Calculated properties

HSE gives the Cd-Ga-Sn compound Cd2Ga2Sn3 (P1) (remark: doubtful: it includes the strain energy of another functional's geometry) a configurational energy relative to the ordered P-1 structure containing 50% unlike pairs of 1.632 meV/atom.